DFT results

According to OFR2, Cd substituting for Sn in 2H-SnS2 in P-3m1 (1 in 9) (remark: doubtful: it includes the strain energy of another functional's geometry) has a substitution energy of 2.0 eV.

According to r2SCAN+rVV10, the Hg_In defect (site 1 of 2) in In₂AlP₃ in C222₁ (1 in 8) (remark: doubtful: it includes the strain energy of another functional's geometry) has a substitution energy of 1.9 eV.

According to WC, the Ge_Al defect in monoclinic trisodium hexafluoroaluminate (1 in 4) (remark: doubtful: it includes the strain energy of another functional's geometry) has a substitution energy of 6.5 eV.

At the MACE-MPA-0 (machine-learned potential) level, Zr substituting for Zn in Cu2ZnGeTe4 in I-42m (1 in 4) shows a substitution energy of 0.1 eV.

At the DFT-HSE06 level, the Cd_Al defect in GaAlPAs in Pmm2 (1 in 8) (remark: doubtful: it includes the strain energy of another functional's geometry) shows a substitution energy of 2.2 eV.

According to DFT-r2SCAN, Ag substituting for Nb (site 2 of 2) in monoclinic Nb6C5 in C2/m (1 in 18) has a substitution energy of 4.6 eV.

At the r2SCAN+rVV10 level, the Ni_Pt defect in PtAu₂ in I4/mmm (1 in 9) shows a substitution energy of 0.3 eV.

At the DFT-HSE06 level, the Se_P defect (site 2 of 5) in B₆P₅As in Cm (1 in 10) (remark: doubtful: it includes the strain energy of another functional's geometry) shows a substitution energy of 2.6 eV.